DFT results

Within r²SCAN+rVV10, As4 Cs2 Ge1 Zn3 (space group C222, orthorhombic) is found to have an interband ε2 (3 eV) of 8.3 and an interband ε2 (5 eV) of 13.
Ti2NbMn3 (space group P4/mmm) was studied in r²SCAN, where its shear modulus equals 76.2 GPa, its Young's modulus equals 192 GPa, its Poisson ratio equals 0.26, its density equals 7.01 g/cm³, its hydrostatic bulk modulus equals 134 GPa and its universal anisotropy index equals 0.43.
Within HSE, Ba2 Mg1 Sn3 (space group Cm, monoclinic) is found to have a calculated band gap of 0.00 eV.
Within GW (G0W0 from r²SCAN), Al2 Mo1 O6 (space group P4_2/mnm, tetragonal) is found to have a calculated least direct gap of 2.49 eV, a quasiparticle weight at valence top of 0.73, a quasiparticle weight at conduction bottom of 0.76, a calculated band gap with spin-orbit coupling of 2.49 eV and a calculated least direct gap with spin-orbit coupling of 2.49 eV.
K1 O8 S2 Tc1 (space group R-3, rhombohedral) was studied in r²SCAN, where its electron mass (in the ab plane) equals 6.9 m_e.
Within r²SCAN+rVV10, Ag2 S1 Sn1 Te3 Zn1 (space group Cm, monoclinic) is found to have a mean Bader basin volume (Ag) of 24.0 Å³, a mean Bader basin volume (Zn) of 16.3 Å³, a mean Bader basin volume (Sn) of 24.4 Å³, a mean Bader basin volume (Te) of 38.8 Å³ and a mean Bader basin volume (S) of 27.2 Å³.
Within r²SCAN, S3 Zr2 (space group P2_1/m, monoclinic) is found to have a nearest neighbours (Zr–S) of 2.53 Å.
Cl11 La6 Pt1 (space group C2/m, monoclinic) was studied in r²SCAN+rVV10 shifted to the HSE06 gap, where its calculated onset above band gap equals 0.52 eV, its onset of direct absorption at 10 per μm equals 1.22 eV, its direct absorption at 589 nm equals 25 per μm and its efficiency of an ideal solar cell 0.5 μm thick by direct absorption equals 10.3 %.
Ir3 La2 Ni1 Sb4 (space group P-4m2, tetragonal) was studied in r²SCAN, where its electrons per atom (filled shells, Ir 5d) equals 8.2, its band centre from the Fermi level (filled shells, Ir 5d) equals -2.94 eV, its electrons per atom (filled shells, Sb 5s) equals 1.5, its band centre from the Fermi level (filled shells, Sb 5s) equals -10.36 eV, its electrons per atom (filled shells, Sb 5p) equals 3.3 and its band centre from the Fermi level (filled shells, Sb 5p) equals -4.13 eV.
Within r²SCAN shifted to the HSE06 gap, Ca2 S5 Zn1 Zr1 (space group Cmc2_1, orthorhombic) is found to have a refractive index at 589 nm (along a) of 2.89, a refractive index at 589 nm (along b) of 2.74 and a refractive index at 589 nm (along c) of 2.75.
Within r²SCAN, Al1 Co3 Ge3 Ni1 (space group R3, rhombohedral) is found to have a reflectance (450 nm) of 41 %, a reflectance (550 nm) of 47 %, a reflectance (633 nm) of 54 % and a reflectance (650 nm) of 53 %.
Within r²SCAN, Ir3 Ni1 Si4 Sr2 (space group P-4m2, tetragonal) is found to have a nearest neighbours (Ir–Si) of 2.40 Å, a nearest neighbours (Ni–Si) of 2.40 Å and a nearest neighbours (Sr–Ir) of 3.20 Å.
Li3 Pa3 Se8 V1 (space group R-3m, rhombohedral) was studied in r²SCAN, where its net moment equals 0.47 μB per atom.
Ag1 Cu4 Sn1 (space group F-43m, cubic) was studied in r²SCAN, where its unscreened plasma energy of free electrons equals 6.75 eV, its lowest plasmon equals 12.50 eV, its plasmonic quality −ε1/ε2 at 633 nm equals 0.66, its sunlight absorbed by an opaque piece equals 28 %, its daylight through a 10 nm film equals 24 % and its mean interband ε2 from 800 to 2500 nm equals 35.
Within r²SCAN, Ga4 Mg1 Sc5 (space group P4/mmm, tetragonal) is found to have a shear modulus of 37.4 GPa, a Young's modulus of 96.1 GPa, a Poisson ratio of 0.28, a density of 4.51 g/cm³, a hydrostatic bulk modulus of 74.0 GPa and a universal anisotropy index of 4.3.
Within r²SCAN, Ag4SiSe4 (space group Cm) is found to have a bulk modulus of 44 GPa.
Within r²SCAN, Al1 Gd2 Ge2 (space group C2/c, monoclinic) is found to have a shear modulus of 54.2 GPa, a Young's modulus of 133 GPa, a Poisson ratio of 0.23, a density of 7.46 g/cm³, a hydrostatic bulk modulus of 81.4 GPa and a universal anisotropy index of 0.15.
Cu2 Ni1 Zn1 (space group P4/mmm, tetragonal) was studied in r²SCAN, where its plasma frequency equals 6.00 eV, its rms Fermi velocity equals 8.11 ×10⁵ m/s, its resistivity times mean free path equals 11.6 ×10⁻¹⁶ Ω m², its lowest plasma frequency equals 4.53 eV, its highest plasma frequency equals 6.61 eV and its resistivity times mean free path along best axis equals 9.78 ×10⁻¹⁶ Ω m².
Within r²SCAN, Am1 C1 K1 O5 (space group P6_3/mmc, hexagonal) is found to have a field gradient Vzz (K) of -0.192 ×10²¹ V/m², a field gradient's asymmetry (K) of 0.67, a quadrupole coupling size (K) of 0.280 MHz, a highest NQR line (K) of 0.150 MHz, a field gradient Vzz (C) of 2.95 ×10²¹ V/m² and a field gradient's asymmetry (C) of 0.05.
Within r²SCAN+rVV10, CuAlBr4 (space group P-42c) is found to have a gap slope with pressure of 98.6 meV/GPa, a calculated gap slope with log volume of -1.72 eV, a calculated least direct gap slope with log volume of -1.85 eV and a hydrostatic bulk modulus of 17.4 GPa.
Ca3 Mn4 Si4 (space group I-43m, cubic) was studied in r²SCAN, where its mean Bader basin volume (Ca) equals 14.8 Å³, its mean Bader basin volume (Mn) equals 14.9 Å³ and its mean Bader basin volume (Si) equals 28.5 Å³.
In1 Nb1 S2 (space group P6_3/mmc, hexagonal) was studied in r²SCAN, where its interband ε2 (0.5 eV) equals 29, its interband ε2 (0.75 eV) equals 23, its interband ε2 (1 eV) equals 20, its interband ε2 (1.25 eV) equals 15, its interband ε2 (1.5 eV) equals 11 and its interband ε2 (2 eV) equals 9.6.
Within r²SCAN, F1 La1 Se2 (space group C2/m, monoclinic) is found to have a density of 5.72 g/cm³.
Within r²SCAN+U, Ba2 Fe1 Ir1 O6 (space group P-3m1, trigonal) is found to have a shear modulus of 70.5 GPa, a Young's modulus of 182 GPa, a Poisson ratio of 0.29, a density of 7.64 g/cm³, a hydrostatic bulk modulus of 143 GPa and a universal anisotropy index of 0.12.